Calculated properties

| Compound | Symmetry | Case | Functional | Remark | Result |
|---|---|---|---|---|---|
| densified non-crystalline SiO2 | - | one H2O molecule, most stable site in a single supercell, center 2.06 Å from the nearest unperturbed host atom, shortest guest–host distance d(H–O) = 1.47 Å | r²SCAN on r²SCAN+rVV10 geometries | not checked against measurements; the glass is a bond-switching model | solution energy (from the free gas, negative if bound) -0.22 eV |
| bare (100)-oriented germanium surface with asymmetric dimers in a primitive (2×2) pattern | - | C atom (bonded to 3 H and N; one of 2 alike) of intact adsorbed SiMe3(NMe2), 0.78 nm⁻² coverage | r²SCAN on r²SCAN+rVV10 geometries | - | Bader charge of C (ground state) 0.23 e; Bader charge of C (with the core hole, counting its charge) -0.81 e; adsorbate's gain of Bader electrons with the core hole (which overstates the charge transfer) 0.21 |
| underdense amorphous InGaZnO4 of density 5.53 g/cm³ | - | O atom (bonded to 3 In and 1 Zn at 2.01 to 2.32 Å), quenched structure 5, no defects | r²SCAN with semicore states | such values missed their lab check; a learned potential made the glass | quadrupole coupling C_Q of ¹⁷O -2.37 MHz |
| HfZrO4 | Pc, #7 | F_O, polar orthorhombic phase, Hf and Zr in alternate (001) planes, charge 0, spin 1/2, on the O site with 1 Hf and 2 Zr at a mean 2.11 Å, about C1 symmetry, nucleus: Hf with 7 O at 2.04 to 2.27 Å, 3.49 Å from the atom with the most spin | PBEsol on HSE06 geometries | - | net spin on the atom (in its Voronoi cell) 0.009 electrons |
| reaction MoO2Br2* + Zn* → MoO2Br* + ZnBr* on the Mo(110) surface | - | - | optB88-vdW//rev-vdW-DF2 | this method puts whole depositions too far uphill | reaction energy (each species adsorbed separately) 0.35 eV |
| amorphous In-Ga-Zn oxide (In:Ga:Zn = 5:1:6) | - | Zn atom (bonded to 4 O; 2.59 Å from the defect) at an O vacancy holding one H (charge -1; as H on metal; the missing O was bonded to 2 In and 2 Zn; nearest metals Zn at 1.8 Å, In at 2.0 Å, Zn at 2.3 Å, In at 2.7 Å and In at 3.7 Å) | LAK on r²SCAN geometries | such values missed their lab check; a learned potential made the glass; it may ionize in a larger cell; metals trap two of the electrons, and in HSE06 such forms are almost never as stable as charge +1 | quadrupole coupling C_Q of ⁶⁷Zn 21.3 MHz |
| decomposition of surface-bound CH3CCHC to surface-bound CH2CCHC and hydrogen adatom on Ru(10-15) | - | - | optB88-vdW//rev-vdW-DF2 | the same calculation in rev-vdW-DF2 missed its lab check | activation barrier from the adsorbed reactant 0.55 eV |
| gas-phase dissociation GaMe2(StBu)⁺ → GaMe2 + StBu⁺ (rearranged) | - | - | ωB97M-V//ωB97X-D3(BJ) | not checked against measurements | dissociation energy at 0 K 1.82 eV |